Compound	Symmetry	Case	Method	Remark	Result
SnZnGe2O6	C2/c, monoclinic	(001) surface, 10.6-Å-thick slab	vdW-DF-C09	-	calculated band gap 2.47 eV
KP	P2_12_12_1, orthorhombic	(100) surface, 15.0-Å-thick slab	HISS	-	ionization potential 2.54 eV
Mg2CuAl	P6_3/mmc, hexagonal	-	PET-OMat-S (machine-learned potential)	-	bulk modulus 66 GPa
LaPtPdIn	R3m, rhombohedral	(11-20) surface, 9.2-Å-thick slab	HSE06	-	density of states within about 0.2 eV of the Fermi level 0.508 states/eV per atom
TlCdSbBr6	P312, trigonal	(11-20) surface, 14.3-Å-thick slab	LDA	-	electron affinity 3.93 eV
Ti8Ta6Al	R-3	(10-11) surface, 11.8 Å film	SG4	-	work function 3.45 eV
Ag3ZnIn8	Pm-3m, cubic	-	PBEsol	-	lowest optical phonon at the zone centre (negative if imaginary) 53.11 cm⁻¹
CaO2	Pna2_1, orthorhombic	(100) surface, 3.5-Å-thick slab	PBEsol	-	surface energy 0.90 J/m²
V4W3Cr	P4/mmm	-	HISS	-	density of states within about 0.4 eV of the Fermi level 0.767 states/eV per atom
Ga6As5Sb	P3m1	-	PBEsol	-	lattice constant a 4.076 Å; lattice constant c 19.98 Å
BaPt3	R-3m	(11-20) surface, 9.1 Å film	HSE06	-	calculated band gap 0.00 eV
CrMo2Co5	Cmmm, orthorhombic	-	PBEsol+SOC	-	net magnetic moment 0.15 μB per atom
MgCdZn2Se4	Cm, monoclinic	-	HISS	-	calculated smallest direct gap 2.655 eV
ZrNb3O6	R-3	V substituting for Zr, 1 in 4	PBEsol	doubtful	calculated widest gap near the Fermi level 0.556 eV
Pd5BiSe2	I4/mmm	sheet, 1 layer	PET-MAD-S 1.6 (machine-learned potential)	doubtful: it includes the strain energy of another functional's geometry	formation energy -0.24 eV per atom
Tl4ZrSe4	C2/m, monoclinic	-	vdW-DF	doubtful: it includes the strain energy of another functional's geometry	formation energy -0.78 eV per atom
ZrNb3N4	P-6m2, hexagonal	neutral antisite zirconium on the niobium sublattice (Zr_Nb) (site 1 of 2), 32-atom simulation cell	r2SCAN+SOC	-	density of states within about 0.4 eV of the Fermi level 0.261 states/eV per atom
Y8CP3Se3	R-3m	-	r2SCAN+SOC	-	density of states within about 0.4 eV of the Fermi level 0.457 states/eV per atom
WRuNi2	I4/mmm	(100) surface, 7.3 Å film	PBEsol	-	density of states within about 0.2 eV of the Fermi level 1.073 states/eV per atom
GaAl3N2As2	Pm, monoclinic	silicon-on-aluminum substitution (Si_Al) (site 1 of 3), on 1 of 12 sublattice sites	WC	doubtful: it includes the strain energy of another functional's geometry	substitution energy 1.74 eV
K2ZrTaO6	Fm-3m	neutral Zr vacancy, 40-atom cell	HSE06	-	density of states within about 0.4 eV of the Fermi level 0.593 states/eV per atom
Hg2Zn2SeTe3	P3m1, trigonal	(11-20) surface, 4.4-Å-thick slab	r2SCAN+D3(BJ)	-	electron affinity 3.44 eV
BaSr3Sb2O	I4mm, tetragonal	(100) surface, 9.9-Å-thick slab	TASK	-	electron affinity 0.68 eV
YTaN2	P6_3/mmc, hexagonal	-	vdW-DF3-opt1	doubtful: it includes the strain energy of another functional's geometry	formation energy -1.74 eV per atom